Simulation summary

* monoclinic Cs2ErInBr4Cl2 (P21/c, #14): DFT-HSE06 (remark: 4f levels left out) theoretical minimum direct energy gap 4.07 eV, theoretical band gap with SOC 3.95 eV
* rhombohedral MgZr2NbO3N3 (R3, #146): DFT-HSE06 theoretical minimum direct energy gap 3.93 eV, theoretical band gap with SOC 3.67 eV